Computed values

InGaZnO₄ in the amorphous state, Ga atom (bonded to 5 O; 2.54 Å from the defect) at interstitial H (charge +1; as a hydroxyl; nearest metals Zn at 2.5 Å, Ga at 2.5 Å, In at 2.6 Å, Zn at 2.6 Å and In at 2.9 Å) by r²SCAN (remark: such values missed their lab check; a learned potential made the glass; includes a lasting rearrangement of the glass) → ⁷¹Ga NMR quadrupolar coupling parameter C_Q -17.0 MHz, quadrupolar asymmetry 0.54